Computed values

* BaGeTeO6 (P312), Al on Ge's site: r2SCAN with HSE06 band edges (remark: further charges may be stable) no-phonon line energy for electron trapping by the defect in charge state 0 3.10 eV, reorganization energy for electron capture by the q = 0 defect 1.65 eV, mean phonon energy ħω for electron capture at q = 0 67 meV, HR factor S, lower limit (e⁻ capture, charge state 0) 24.6, classical barrier for nonradiative electron capture in the 0 charge state 0.32 eV, luminescence band maximum for radiative capture of an electron by the defect with charge 0 1.46 eV
* (11-1) monoclinic AgAlTeSe surface (Cc, No. 9), terminated by Te over Al, from the bulk band edges: hybrid DFT (HSE06) ionisation energy 6.00 eV
* monoclinic Cu2TiTe3 (C2/m, No. 12), Te_i, growth conditions most conducive to defect formation: r2SCAN with HSE06 band edges (remark: further charges may be stable) formation energy with the Fermi level at midgap 2.10 eV
* rhombohedral TiS2 (titanium disulfide) (R-3m, No. 166), H_i: hybrid DFT (HSE06) (0/+1) thermodynamic transition level above the valence band edge 0.66 eV, (0/+1) thermodynamic transition level below the conduction band edge 0.00 eV
* Cu0.125Ge0.875Se (Pnma, No. 62), randomly substituted solid solution: r2SCAN+rVV10 (remark: The cell didn't keep the structure that is given, since its atoms moved up to 0.9 Å from their sites, so its values are those of a distorted form) formation energy -0.17 eV atom⁻¹
* LaGeBO5 (P31), Be on B's site: r2SCAN with HSE06 band edges spectral width of the emission at T = 300 K (e⁻ capture, initial q = 0) 0.88 eV
* cubic TaRuAs (F-43m, No. 216), O_As: hybrid DFT (HSE06) (-3/-2) thermodynamic transition level above the valence band edge 1.12 eV, (-3/-2) thermodynamic transition level below the conduction band edge 0.21 eV
* (001) orthorhombic La3Ni surface (Pnma, No. 62), terminated by Ni over La: DFT (r2SCAN) surface energy γ 0.82 J m⁻²